First-principles data

crystal, space group, system, method, remark, result, experimental value
Ca2VO3, No. 164, -, MACE-MPA-0 (machine-learned potential), not the ground state, elastic constant C44 86.16 GPa; Poisson's ratio (Hill average) 0.223; longitudinal speed of sound in a polycrystal 7.797 km/s; transverse speed of sound in a polycrystal 4.655 km/s; elastic Debye temperature 657.0 K, -
ZnO, -, -, PET-OMat-S+D3(BJ) (machine-learned potential), -, elastic constant C44 40.66 GPa; Poisson's ratio (Hill average) 0.355; longitudinal speed of sound in a polycrystal 5.896 km/s; transverse speed of sound in a polycrystal 2.793 km/s; elastic Debye temperature 407.1 K, "C44 42.5 GPa (hexagonal (6mm), single crystal), Poisson's ratio 0.36 (polycrystal, 298 K), longitudinal speed of sound 6.33 km/s, transverse speed of sound 2945 m/s (wurtzite), Debye temperature 416 K (wurtzite, extrapolated to 0 K)"
Mg4PdPtCu6, No. 166, "SL with (m, n) = (1, 1)", MACE-MPA-0 (machine-learned potential), -, elastic constant C44 40.93 GPa; Poisson's ratio (Hill average) 0.304; longitudinal speed of sound in a polycrystal 4.729 km/s; transverse speed of sound in a polycrystal 2.507 km/s; elastic Debye temperature 337.2 K, -
ordered Cs0.5Rb0.5MgSb, No. 99, -, PET-OMAD-S (machine-learned potential), -, elastic constant C44 8.26 GPa; Poisson's ratio (Hill average) 0.251; longitudinal speed of sound in a polycrystal 2.920 km/s; transverse speed of sound in a polycrystal 1.684 km/s; elastic Debye temperature 171.4 K, -
NpAlGa, P6/mmm, 1 + 1 superlattice, MACE-MPA-0 (machine-learned potential), -, elastic constant C44 71.60 GPa; Poisson's ratio (Hill average) 0.263; longitudinal speed of sound in a polycrystal 3.541 km/s; transverse speed of sound in a polycrystal 2.008 km/s; elastic Debye temperature 249.6 K, -
Y2ScGaC, No. 123, -, PET-OMAD-S (machine-learned potential), -, elastic constant C44 67.29 GPa; Poisson's ratio (Hill average) 0.167; longitudinal speed of sound in a polycrystal 6.081 km/s; transverse speed of sound in a polycrystal 3.845 km/s; elastic Debye temperature 459.4 K, -
Cd4Ag, I4/m, -, PET-MAD-S 1.6 (machine-learned potential), -, elastic constant C44 9.64 GPa; highest zone-centre vibration of the computed cell 126.4 cm⁻¹; Poisson's ratio (Hill average) 0.417; longitudinal speed of sound in a polycrystal 2.933 km/s; transverse speed of sound in a polycrystal 1.107 km/s; elastic Debye temperature 137.4 K, -
GeS2, No. 122, -, optB88-vdW, doubtful: it relaxed to a cell whose proportions differ from the given one's by over 8%, elastic constant C44 31.14 GPa; Poisson's ratio (Hill average) 0.220; longitudinal speed of sound in a polycrystal 3.839 km/s; transverse speed of sound in a polycrystal 2.299 km/s; elastic Debye temperature 263.5 K, GeS2 (amorphous): Debye temperature 170 K (low-temperature limit)